At the DFT (PBEsol) level, Ge4TeSe3 (R3m) shows a lattice constant a of 7.965 Å, a lattice constant c of 10.04 Å, a density of 5.914 g/cm³, a mean distance to the nearest neighbour of 2.678 Å, a shortest distance from Ge to its first shell of neighbours of 2.659 Å and a longest distance from Ge to its first shell of neighbours of 3.043 Å.

According to DFT (r2SCAN), Pt2NBr (P-4m2) has a lattice constant a of 3.165 Å, a lattice constant c of 6.685 Å, a density of 12.01 g/cm³ and a mean distance to the nearest neighbour of 2.178 Å.

At the DFT (PBE) level, Y2Ni5Cu5 (#47) shows a lattice constant a of 3.962 Å, a lattice constant b of 4.992 Å and a lattice constant c of 8.615 Å.

According to PBE+U, ZnInMnO4 (#74) has a lattice constant a of 5.999 Å, a lattice constant b of 6.256 Å and a lattice constant c of 9.197 Å.

According to DFT (PBE), Ca2SnTeO6 (C2/m) (+1.5% biaxial strain in the (001) plane) has a lattice constant a of 10.13 Å, a lattice constant b of 5.929 Å, a lattice constant c of 5.732 Å, a density of 5.003 g/cm³, a mean distance to the nearest neighbour of 2.165 Å and a shortest distance from Sn to its first shell of neighbours of 2.109 Å.

Measurements on H2CdO2 (P-3m1) find a = 3.475, c = 4.67 Å and a density of 4.79 g/cm³ (given as specific gravity). According to r²SCAN+D3(BJ), β-H2CdO2 has a lattice constant a of 3.512 Å, a lattice constant c of 4.565 Å, a density of 4.987 g/cm³, a mean distance to the nearest neighbour of 1.236 Å, a shortest distance from H to its first shell of neighbours of 0.968 Å and a longest distance from H to its first shell of neighbours of 0.968 Å.

According to DFT (PBE), SmPrCo17 (#160) has a lattice constant a of 8.364 Å and a lattice constant c of 12.16 Å.

According to DFT (PBEsol), CoTiNi2Ge4 (#6) (+3% biaxial strain in the (100) plane) has a lattice constant a of 5.240 Å, a lattice constant b of 3.690 Å, a lattice constant c of 5.907 Å, a density of 7.481 g/cm³, a mean distance to the nearest neighbour of 2.386 Å and a shortest distance from Co to its first shell of neighbours of 2.349 Å.